Computed values

DFT (r2SCAN) predicts that the Hf(Ga) defect in GaSb (q = +1) has an on-site force constant of Hf (in any direction) of 11.2 eV/Å².
hybrid DFT (HSE06) predicts that the Hf(In) defect in InN (q = +1) has an on-site force constant of Hf (softest direction) of 24.7 eV/Å², an on-site force constant of Hf (intermediate direction) of 26.8 eV/Å² and an on-site force constant of Hf (stiffest direction) of 26.8 eV/Å².